Simulation summary

## cubic BN (110) surface, thickness t = 9.0 Å
PBE results
IP: 6.7 eV